At the DFT-PBEsol level, rhombohedral WTi4C5 [R-3m] ((0001) biaxial strain, ε = -1.5%) shows a D(E) averaged from about 0.2 eV below to about 0.2 eV above EF of 0.223 states/eV per atom, an E_strain of 8.795 meV/atom and an average in-plane stress (σxx + σyy)/2 (tensile > 0) of -9.556 GPa.